Simulation summary

| compound | method | distance to the nearest Ag atom (at the easiest hop's saddle) [Å] | height above the clean surface's outermost atom (at the easiest hop's saddle) [Å] | Bader charge (at the easiest hop's saddle) [e] | magnitude of its Hirshfeld spin moment (at the easiest hop's saddle) [μB] |
|---|---|---|---|---|---|
| a single H adatom on Ag(110) | r2SCAN+rVV10 | 1.84 | 0.38 | -0.23 | 0.00 |